gaseous Ir(O2CH), name: (formato)iridium by ωB97X-D3(BJ) (remark: a ground state's spin is unsure) => min. Ir-O distance (centre to ligand) 2.065 Å, max. central atom-ligand distance d(Ir-O) 2.289 Å, O-Ir-O bond angle 60 °
gaseous Ir(OAc)⁻, doublet, rearranged, anion of: (acetato)iridium by ωB97X-D3(BJ) (remark: a ground state's spin is unsure) => smallest Ir–O separation 1.978 Å
gaseous Ir(OAc)3⁻, doublet, anion of: tris(acetato)iridium by ωB97X-D3(BJ) => min. Ir-O distance (centre to ligand) 2.043 Å, max. central atom-ligand distance d(Ir-O) 2.788 Å, smallest oxygen–iridium–oxygen angle 52 °, maximum O–Ir–O valence angle 168 °